(110) AuMgSr2 surface [No. 123], 8.1 Å film / DFT (LDA) / work function 2.8 eV
(0001) hcp elemental tin surface, 5.3 Å film / DFT (PBEsol) / work function 4.1 eV; vs experimental value: Sn (phase not stated): work function = 4.42 eV (polycrystal, less well substantiated, contact potential difference)
(110) InLaMgSr surface [No. 99], 13.9 Å film / DFT (r2SCAN) / work function 3.2 eV
(100) RhLaAsO surface [No. 129], 4.1 Å film / mBEEF / work function 4.4 eV
(110) AuPd2Ca3 surface [No. 123], 9.9 Å film / r2SCAN+SOC / work function 2.9 eV
Au2Nb3, slab model of the (110) surface, about 10 Å thick, with V for the outermost Nb / DFT (PBEsol) / work function 4.7 eV
Sc2SiS, slab model of the (11-20) surface, about 7 Å thick ({110} on the underlying cubic axes), with In for the outermost Sc / DFT (r2SCAN) (remark: doubtful) / work function 4.2 eV
(110) AgZrHf surface [No. 107], 11.3 Å film / hybrid DFT (HSE06) / work function 3.7 eV
TiTaAlN [P-6m2], (11-20) surface, 7.5 Å film / hybrid DFT (HSE06) / work function 3.4 eV
Mn4Fe2PtNi3 [P4mm], (110) surface, 4.0 Å film / DFT (PBEsol) / work function 4.3 eV
(100) CoRh2Cr surface [No. 139], 3.7 Å film / DFT (PBEsol) (remark: doubtful) / work function 4.8 eV
HfRhSi [Pnma], (100) surface, 12.9 Å film / DFT (LDA) / work function 3.4 eV